Calculated properties

SnTa (I4/mmm) by PBEsol => room-temperature resistivity 40 μΩ cm
Pt7PdGe2 (Cm) by PBEsol => atomic volume 16 Å³ per atom